Computed values

We ran r²SCAN+rVV10 on the etch step (*O)SiF3 + HF(g) + HF(g) → *OH + HF(g) + SiF4(g) (HF breaking the last Si-O back bond, with a second HF as the proton's relay; once the site has reacted with 2 HF) on α-quartz SiO$_{2}$(10-10) with 7.6 vicinal silanols per nm² (1.31 nm² cell) and found that its interatomic distance between the newly bonded O and H atoms in the product is 0.97 Å.